First-principles data

formula & symmetry & functional & net magnetization [μB per atom] \\
\hline
TaAlB$_{4}$ (tantalum aluminum boride) & P6/mmm & DFT-r2SCAN & 0.0 \\